r²SCAN+U predicts that Ca2BiFeO6 [C2/m, no. 12] has a conduction-band density-of-states effective mass of 0.73 m₀, an effective conduction band density of states (300 K) of 1.6e+19 cm⁻³, a CB1–CB2 separation within the CBM spin channel of 1.18 eV, a hole mass of 1.1 m₀, a hole DOS effective mass of 2.3 m₀ and a NV (300 K) of 8.8e+19 cm⁻³. r²SCAN+rVV10 predicts that AcS2 [P21/c, no. 14] has a conduction-band density-of-states effective mass of 0.41 m₀, an effective conduction band density of states (300 K) of 6.6e+18 cm⁻³, an energy distance from the lowest conduction band to the next of 1.00 eV, a hole mass of 0.64 m₀, a hole DOS effective mass of 1.9 m₀ and a NV (300 K) of 6.6e+19 cm⁻³.